Calculated properties

Calculations on WRh3 (Pmmn) with r2SCAN+D3(BJ)+SOC (remark: doubtful: it includes the strain energy of another functional's geometry) yield a heat of formation of -0.26 eV atom⁻¹.
Calculations on HfNb4MoN6 (R3) with rSCAN (remark: doubtful: it includes the strain energy of another functional's geometry) yield a heat of formation of -1.34 eV atom⁻¹.
Calculations on Ag8Cu (R-3) with PET-MAD-S 1.6 (machine-learned potential) yield a heat of formation of 0.05 eV atom⁻¹.
With WC, we obtain for Bi2GeO5 (Cmc2_1) (remark: doubtful: it includes the strain energy of another functional's geometry) a heat of formation of -1.46 eV atom⁻¹.
Experimentally, PbO2 (rutile, P42/mnm) has a formation enthalpy of -277 kJ/mol, or -0.957 eV/atom (298 K). Calculations on pyrite-type lead dioxide (Pa-3) with MACE-MPA-0 (machine-learned potential) yield a heat of formation of -0.95 eV atom⁻¹.
In the lab, Cr3C2 (Pnma) shows a formation enthalpy of -21.008 kcal/mol (298 K). With PET-OMat-S (machine-learned potential), we obtain for chrome carbide (Cr3C2) (Cmcm) a heat of formation of -0.14 eV atom⁻¹.
With DFT (r2SCAN), we obtain for MgCd2Hg2O5 (C2/m) a heat of formation of -1.16 eV atom⁻¹.
With r2SCAN+rVV10, we obtain for CuMnBiSe3 (P21/m) (remark: not the ground state; doubtful: it includes the strain energy of another functional's geometry) a heat of formation of -0.47 eV atom⁻¹.
Calculations on Co3GaAl2 (P4/mmm) with DFT (PBEsol) yield a heat of formation of -0.53 eV atom⁻¹.
Calculations on Hf8Al (I4/mmm) with optB88-vdW (remark: doubtful: it includes the strain energy of another functional's geometry) yield a heat of formation of -0.07 eV atom⁻¹.
Calculations on HfZr7Fe2Ni2As4 (Cm) with DFT (r2SCAN) yield a heat of formation of -0.79 eV atom⁻¹.
Calculations on Ru9Zn7Sb8 (Fm-3m) with rev-vdW-DF2 (remark: doubtful: it includes the strain energy of another functional's geometry) yield a heat of formation of -0.15 eV atom⁻¹.